Simulation summary

Compound; Symmetry; Case; experiment; Theory; Result
titanium molybdenum carbide (Ti3MoC3); Cmcm, No. 63; As in dilute solid solution; -; r2SCAN; "heat of solution of As on C's site 1.72 eV; heat of solution of As on C's site at saturation 2.85 eV; change of volume by one atom of As on C's site 12.0 Å³"
ilmenite-type ZnTiO3; -; -; band gap = 3.06 eV; DD-RSH-CAM with spin-orbit coupling; computed band gap 5.91 eV